First-principles data

1. amorphous InGaZnO$_4$ quenched at 3 K/ps, Ga atom (bonded to 4 O; 3.61 Å from the defect) at interstitial H (charge -1; as H on metal; nearest metals In at 1.7 Å, Zn at 2.5 Å, Ga at 2.7 Å, Ga at 2.7 Å and Ga at 3.6 Å): r2SCAN (remark: not checked against measurements; a learned potential made the glass; usually not the lowest form at this charge; includes a lasting rearrangement of the glass; without the cell's charged background, about 0.2 eV higher per unit of positive charge; with the core hole its sign may differ) initial-state Ga 1s binding-energy shift (relative to its element's mean in the defect-free film) -0.18 eV, initial-state Ga 1s binding-energy shift (relative to the same atom without the defect) -0.05 eV